Simulation summary

Task: estimate the r²SCAN+rVV10 result for an inhibitor layer of trichloro(propyl)silane (bound by Si(nPr)Cl3 + H* → SiC3H7Cl2* + HCl) on a-SiO₂ with a surface OH coverage of 4.1 per nm² (lateral cell area: 1.45 nm²) (remark: this method missed its lab check on layers' densities and losses; one patch of a glass that a learned potential made; the slab has a lower form; this layer may not form).
Answer: differential adsorption reaction energy per molecule, 0 → 0.7 molecules/nm² (negative = exothermic) -0.70 eV, differential adsorption reaction energy per molecule, 0.7 → 1.4 molecules/nm² (negative = exothermic) -0.51 eV, differential adsorption reaction energy per molecule, 1.4 → 2.1 molecules/nm² (negative = exothermic) -0.51 eV, differential adsorption reaction energy per molecule, 2.1 → 2.8 molecules/nm² (negative = exothermic) -0.24 eV and differential adsorption reaction energy per molecule, 2.8 → 3.4 molecules/nm² (negative = exothermic) 0.13 eV

Q: What does rev-vdW-DF2 give for ScHI₂ on Al/Sc-terminated Al₃Sc(111)?
A: The minimum adsorbate–surface Sc–Al distance is 2.75 Å, the minimum adsorbate–surface H–Al distance is 1.90 Å, the minimum adsorbate–surface H–Sc distance is 2.13 Å, the minimum adsorbate–surface I–Sc distance is 2.99 Å, the Sc–H bond length in the adsorbate is 2.05 Å and the Sc–I bond length in the adsorbate is 2.82 Å.

Q: What does HSE06 (partly with r²SCAN force constants) + T-matrix and Boltzmann transport give for Ge_In in bixbyite In₂O₃ in #206 (In(S₆) site, q = +1, without phonon-carrier scattering, n_def = 1e20 cm⁻³) (remark: the same calculation in r2SCAN missed its lab check on dopants that give free carriers; the defect's scattering is probably a little low)?
A: The κ_lat(200 K) is 20.5 W/mK, the κ_lat(400 K) is 8.97 W/mK and the κ_lat(600 K) is 6.06 W/mK.

Task: estimate the DFT-r2SCAN result for the edge-type threading dislocation in AlN in #186 (Burgers vector 1/3⟨11-20⟩, line along [0001], glide plane (1-100), core structure: 4 ring, dipole array with cores 18 Å apart) (remark: this method missed its lab check; depends a little on where the elastic correction puts the line; microscopy shows another core structure; its two lowest structures tie in other cells; the structures' cores lie at unlike spacings).
Answer: core energy relative to the lowest-energy core structure in r2SCAN 0.042 eV/Å

Q: What does scalar-relativistic CCSD(T) give for the isolated neutral Ti–Ga diatomic system (head-on approach along the lowest potential curve found, at the stated c.m. energy) (remark: not checked against measurements)?
A: The classical turning point at 1 eV is 1.983 Å, the classical turning point at 3 eV is 1.796 Å, the classical turning point at 10 eV is 1.535 Å, the classical turning point at 30 eV is 1.272 Å, the classical turning point at 100 eV is 0.992 Å and the classical turning point at 300 eV is 0.743 Å.

Q: What does rev-vdW-DF2 give for *CHNH₂ → *CHNH + *H over Mo(110) (remark: this method missed its lab check)?
A: The forward activation barrier from the adsorbed reactant is 0.73 eV.

Task: estimate the LC-ωPBE-D3(BJ)/SMD//B3LYP-D4 result for the aqueous cleavage of the Si-H bond of SiH(SiH3)2-H (a cluster model of silicon) by water (helped by ethylenediamine) (3 further explicit waters, etchant at 1 mol/L, associative path) (remark: this method missed its lab check).
Answer: ΔG‡ at 25 °C (maximum rise in G from the reactants or any prior minimum) 82.1 kJ/mol and common logarithm of the transition-state theory (TST) rate per bond per second in 1 molar etchant at 25 °C -1.6

Task: estimate the HSE06 on r²SCAN geometries result for an O atom (bonded to 2 In and 2 Ga; 2.49 Å from the defect) at interstitial H (charge -1; as a hydroxyl; nearest metals Ga at 2.3 Å, Ga at 2.5 Å, In at 2.7 Å, Ga at 2.9 Å and In at 3.1 Å) in amorphous InGaO_x (In/Ga = 1/2) (remark: such values missed their lab check; a learned potential made the glass; metals trap two of the electrons, and in HSE06 such forms are almost never as stable as charge +1).
Answer: ¹⁷O NMR quadrupolar coupling parameter C_Q 3.51 MHz

Task: estimate the RPBE result for Au in #225 (under (001)[110] shear, all other stress components relaxed) (remark: the same calculation in r2SCAN missed its lab check; in r2SCAN an instability sets in before the peak).
Answer: ideal shear strength (ISS) taken as the first peak in true stress 1.55 GPa

Task: estimate the ωB97M(2)//PBE0-D3(BJ) result for the gas-phase reaction SnHBr3 → SnHBr2 + Br.
Answer: bond dissociation energy at 298 K (as an enthalpy) 312.3 kJ/mol

Q: What does rev-vdW-DF2 give for the SiH₃Br/TiSi₂(021) adsorption system (C49 phase, Si outermost layer, axes ordered a < c < b) (remark: some starts fell apart, so it may be short-lived)?
A: The ΔZPE_ads is 0.01 eV, the Bader charge on the adsorbate (net) is -0.14 e, the adsorbate-induced work function change, one adsorbate per 1.36 nm² is 0.00 eV and the top harmonic vibrational frequency of the adsorbed species is 2175 cm⁻¹.

Q: What does HSE06 (partly with r²SCAN force constants) + T-matrix and Boltzmann transport give for Sc_Zn in wurtzite ZnO in #186 (q = +1, defect density 1×10²⁰ cm⁻³, without phonon-carrier scattering, orientational average) (remark: the same calculation in r2SCAN missed its lab check on dopants that give free carriers; the defect's scattering is probably a little low)?
A: The lattice thermal conductivity κL at room temperature including only the force-constant perturbation of the defect is 47.7 W/mK.